Calculated properties

Zr$_2$Mn$_3$Ga (space group R$\bar{3}$m), at 5 GPa
functional: optB88-vdW
density of states N(E) averaged over approximately E$_F$ ± 0.2 eV: 1.072 states/eV per atom

ScNi$_4$Li (space group F$\bar{4}$3m), using the ScNi$_4$Cu cell parameters
functional: PBEsol+SOC
density of states N(E) averaged over approximately E$_F$ ± 0.2 eV: 0.876 states/eV per atom

TiNb$_2$Sn (space group P4$_2$/mmc)
functional: PBEsol+SOC
density of states N(E) averaged over approximately E$_F$ ± 0.2 eV: 1.588 states/eV per atom

Cr2C (space group I4/mcm)
functional: MS1
density of states N(E) averaged over approximately E$_F$ ± 0.2 eV: 0.705 states/eV per atom

MgPb3Se2Te2 (space group Cmm2), on the lattice of MgHg3Se2Te2
functional: DFT (PBEsol)
density of states N(E) averaged over approximately E$_F$ ± 0.2 eV: 0.404 states/eV per atom

Ba$_2$AgAl (space group R3m)
functional: DFT (PBEsol)
density of states N(E) averaged over approximately E$_F$ ± 0.2 eV: 0.790 states/eV per atom
mean magnitude of the group velocity on the Fermi surface: 2.673 10⁵ m/s
VRH shear modulus G: 6.37 GPa
Young's modulus (Voigt–Reuss–Hill average): 16.48 GPa
elastic constant C$_{11}$: 37.27 GPa
elastic constant C$_{12}$: 12.94 GPa

Pt2Pd3Ni3 (space group Pmmm), on the lattice of Fe2Pd3Ni3
functional: GAM
density of states N(E) averaged over approximately E$_F$ ± 0.2 eV: 1.544 states/eV per atom
electron spin polarization in an energy window around E$_F$: -72.72 %
maximum local spin moment: 0.894 μ_B

TiPt$_2$Se$_3$Te$_3$ (space group P31m), (0001)-plane biaxial strain: -1.2%
functional: rev-vdW-DF2
density of states N(E) averaged over approximately E$_F$ ± 0.2 eV: 0.187 states/eV per atom
E$_{strain}$: 1.854 meV atom⁻¹
average in-plane stress (tensile positive): -0.994 GPa

indium monotelluride (space group Fm$\bar{3}$m), -2% [110] uniaxial strain
functional: HSE03
density of states N(E) averaged over approximately E$_F$ ± 0.2 eV: 0.449 states/eV per atom
mean magnitude of the group velocity on the Fermi surface: 10.11 10⁵ m/s

Hf3SSeTe4 (space group No. 156), -1.6% biaxial strain in the (0001) plane
functional: r2SCAN+D3(BJ)
density of states N(E) averaged over approximately E$_F$ ± 0.2 eV: 0.179 states/eV per atom
E$_{strain}$: 5.257 meV atom⁻¹
average in-plane stress (tensile positive): -1.679 GPa

RuCuP (space group F$\bar{4}$3m), using the RuPtP cell parameters
functional: DFT (r2SCAN)
density of states N(E) averaged over approximately E$_F$ ± 0.2 eV: 0.528 states/eV per atom
mean magnitude of the group velocity on the Fermi surface: 5.994 10⁵ m/s
VRH shear modulus G: 53.21 GPa
Young's modulus (Voigt–Reuss–Hill average): 141.7 GPa
elastic constant C$_{11}$: 208.9 GPa
elastic constant C$_{12}$: 106.2 GPa

TmMg$_3$ (space group Pm$\bar{3}$m), using the TmIn$_3$ cell parameters
functional: rMS-RPBEl
density of states N(E) averaged over approximately E$_F$ ± 0.2 eV: 2.256 states/eV per atom
mean magnitude of the group velocity on the Fermi surface: 1.868 10⁵ m/s
electron spin polarization in an energy window around E$_F$: -67.43 %
maximum local spin moment: 1.367 μ_B

KHgBr3 (space group Pm-3m)
functional: DFT (PBEsol)
density of states N(E) averaged over approximately E$_F$ ± 0.2 eV: 0.174 states/eV per atom

MgSc$_3$O (space group Pm$\bar{3}$m)
functional: revTPSS
density of states N(E) averaged over approximately E$_F$ ± 0.2 eV: 0.542 states/eV per atom

Ca5Mg4Al (space group P4/mmm)
functional: DFT (LDA)
density of states N(E) averaged over approximately E$_F$ ± 0.2 eV: 0.774 states/eV per atom

TiWCSi (space group R3m), (0001)-plane biaxial strain: -1.2%
functional: MGGAC
density of states N(E) averaged over approximately E$_F$ ± 0.2 eV: 0.729 states/eV per atom
mean magnitude of the group velocity on the Fermi surface: 3.976 10⁵ m/s

VTaCTe2 (space group P3m1), on the lattice of VTaCSe2
functional: r2SCAN+rVV10
density of states N(E) averaged over approximately E$_F$ ± 0.2 eV: 0.340 states/eV per atom

ZnCu$_7$ (space group Fm$\bar{3}$m)
functional: AM05
density of states N(E) averaged over approximately E$_F$ ± 0.2 eV: 0.293 states/eV per atom

La2NiCu (space group P21/m)
functional: LAK
density of states N(E) averaged over approximately E$_F$ ± 0.2 eV: 0.872 states/eV per atom

Ti$_2$AuAl (space group I4/mmm)
functional: DFT (r2SCAN)
density of states N(E) averaged over approximately E$_F$ ± 0.2 eV: 1.205 states/eV per atom
mean magnitude of the group velocity on the Fermi surface: 3.177 10⁵ m/s

PdHF$_6$ (space group C2/m)
functional: rev-vdW-DF2
remark: doubtful: the average over energy may be far from the value at the Fermi level itself, and can even change the other way
density of states N(E) averaged over approximately E$_F$ ± 0.2 eV: 0.790 states/eV per atom

SnGeS$_3$ (space group P$\bar{3}$1m)
functional: PBEsol+SOC
density of states N(E) averaged over approximately E$_F$ ± 0.2 eV: 0.459 states/eV per atom

Au$_4$Ni$_3$ (space group Cm)
functional: DFT (PBEsol)
density of states N(E) averaged over approximately E$_F$ ± 0.2 eV: 1.207 states/eV per atom
electron spin polarization in an energy window around E$_F$: -51.64 %
maximum local spin moment: 0.315 μ_B

Pd$_7$AlGe$_2$ (space group I4/mmm)
functional: r2SCAN+rVV10
density of states N(E) averaged over approximately E$_F$ ± 0.2 eV: 0.285 states/eV per atom